Within ωB97M-V//ωB97X-D3(BJ), the gas-phase reaction Al(CH3CH(CH3)O)(CH3)2 + Si(NH2)(OSiH3)3 → Al(CH3)2(NH2) + Si(OSiH3)3(OCH(CH3)2) (second reactant: a molecular model of an amino group on oxide; surface modeled: silicon oxynitride) (remark: not checked against measurements) is found to have an enthalpy of the singlet transition state for step 1 of 2 relative to the separated reactants at 298 K of -98.9 kJ mol⁻¹. Within ωB97M-V//ωB97X-D3(BJ), the gas-phase silylation Ru(EtCp)2 + SiH4 → Ru(EtCp)(SiH3) + EtCpH (EtCpH: 1-ethylcyclopentadiene) (remark: not checked against measurements) is found to have an enthalpy of the singlet transition state for step 1 of 2 relative to the separated reactants at 298 K of 147.3 kJ mol⁻¹. Within r²SCAN-D4//ωB97X-D3(BJ), the gas-phase ligand exchange Ir(hfac)(CO)2 + AlH3 → IrH(CO)2 + AlH2(hfac) (hfac: hexafluoroacetylacetonate) (remark: not checked against measurements) is found to have an enthalpy of the singlet transition state for step 1 of 2 relative to the separated reactants at 298 K of -27.7 kJ mol⁻¹. Within ωB97M-V//ωB97X-D3(BJ), gas-phase ligand exchange between HfCl4 and SiH2Cl2 to form HfHCl3 and SiHCl3 (remark: not checked against measurements; a lower saddle may exist) is found to have an enthalpy of the singlet transition state for step 1 of 2 relative to the separated reactants at 298 K of 96.4 kJ mol⁻¹. gas-phase ligand exchange between MoF6 and AlH3 to form MoHF5 and AlH2F was studied in ωB97M-V//ωB97X-D3(BJ) (remark: not checked against measurements), where its enthalpy of the singlet transition state for step 1 of 2 relative to the separated reactants at 298 K equals -3.9 kJ mol⁻¹. the gas-phase silylation RhCp(CO)2 + SiH4 → Rh(SiH3)(CO)2 + CpH was studied in PW6B95-D3(BJ)//ωB97X-D3(BJ) (remark: not checked against measurements; a lower saddle may exist), where its enthalpy of the singlet transition state for step 1 of 2 relative to the separated reactants at 298 K equals 132.4 kJ mol⁻¹. NbBr5 + N2H4 → Nb(NH2NH)Br4 + HBr (gas-phase protonolysis) was studied in ωB97M-V//ωB97X-D3(BJ) (remark: this method missed its lab check on activation energies), where its enthalpy of the singlet transition state for step 1 of 2 relative to the separated reactants at 298 K equals -40.9 kJ mol⁻¹. Within r²SCAN-D4//ωB97X-D3(BJ), the homogeneous gas reaction of PtCl2(CO) with N2O yielding PtOCl2(CO) and N2 by transfer of an oxygen atom (remark: the same calculation in ωB97M-V missed its lab check on activation energies; strong spin-orbit coupling is left out) is found to have a ΔHTS (T = 298 K, triplet, step 2/2, rel. to separated reactants) of 152.9 kJ mol⁻¹. Within PW6B95-D3(BJ)//ωB97X-D3(BJ), the gas-phase ligand exchange SiBr4 + AlH(CH3)2 → SiHBr3 + Al(CH3)2Br (remark: not checked against measurements) is found to have an enthalpy of the singlet transition state for step 2 of 2 relative to the separated reactants at 298 K of -22.4 kJ mol⁻¹. Within PBE0-D3(BJ)//ωB97X-D3(BJ), the gas-phase ligand exchange Hf(N(CH3)2)4 + BH3 → HfH(N(CH3)2)3 + BH2N(CH3)2 (remark: not checked against measurements) is found to have an enthalpy of the singlet transition state for step 2 of 2 relative to the separated reactants at 298 K of -125.2 kJ mol⁻¹. Within PW6B95-D3(BJ)//ωB97X-D3(BJ), the gas-phase protolysis Pt(CH3)3Cp + HCl → Pt(CH3)2CpCl + CH4 (remark: the same calculation in ωB97M-V missed its lab check on activation energies) is found to have an enthalpy of the singlet transition state for step 2 of 2 relative to the separated reactants at 298 K of 114.1 kJ mol⁻¹. Within r²SCAN-D4//ωB97X-D3(BJ), the gas-phase oxidative addition Co(CO)2(NO) + Si2H6 → Co(SiH3)2(CO)2(NO) (remark: the same calculation in ωB97M-V missed its lab check on activation energies; spin-contaminated) is found to have an enthalpy of the singlet transition state for step 1 of 2 relative to the separated reactants at 298 K of -31.8 kJ mol⁻¹. gas-phase ligand exchange between RhCl(PF3)2 and Al(CH3)3 to form Rh(CH3)(PF3)2 and Al(CH3)2Cl was studied in PBE0-D3(BJ)//ωB97X-D3(BJ) (remark: not checked against measurements), where its enthalpy of the singlet transition state for step 1 of 2 relative to the separated reactants at 298 K equals -138.4 kJ mol⁻¹. Within r²SCAN-D4//ωB97X-D3(BJ), the gas-phase protolysis RhF6 + HI → RhF5I + HF (remark: the same calculation in ωB97M-V missed its lab check on activation energies) is found to have a transition-state enthalpy at 298 K (relative to the separated reactants, quartet path, step 2 of 2) of -62.1 kJ/mol. Within PBE0-D3(BJ)//ωB97X-D3(BJ), the gas-phase ligand exchange Ni(CH2CHCH2)Cp + Al(CH3)3 → Ni(CH3)Cp + Al(CH2CHCH2)(CH3)2 (remark: not checked against measurements; spin-contaminated) is found to have an enthalpy of the singlet transition state for step 1 of 2 relative to the separated reactants at 298 K of 30.1 kJ mol⁻¹. the gas-phase protolysis Pt(MeCp)(CH3)3 + HCOOH → Pt(HCOO)(MeCp)(CH3)2 + CH4 was studied in PBE0-D3(BJ)//ωB97X-D3(BJ) (remark: the same calculation in ωB97M-V missed its lab check on activation energies), where its enthalpy of the singlet transition state for step 2 of 2 relative to the separated reactants at 298 K equals 136.9 kJ mol⁻¹.